First-principles data

amorphous InGaZnO4 with 6.9 OH per nm², Zn atom (bonded to 2 Cl, and to 2 O of the surface) of intact adsorbed ZnCl2, coverage 0.86 per nm² | r2SCAN ΔSCF on r2SCAN+rVV10 geometries (remark: its lab check passed, but had no case like this; one small patch, and a learned potential made the glass; the surface is metastable, as it has a lower form; a bond of the surface opens) | core-level Zn 2p3/2 binding-energy shift (relative to the substrate's own line) 1.21 eV | initial-state part of the Zn 2p3/2 shift (relative to the substrate's own line) 1.08 eV | final-state (screening) part of the Zn 2p3/2 shift (relative to the substrate's own line) 0.13 eV